Calculated properties

Hf6C3O2 (C2/m)
functional: r2SCAN
mean distance from Hf to its 5 nearest neighbours: 2.284 Å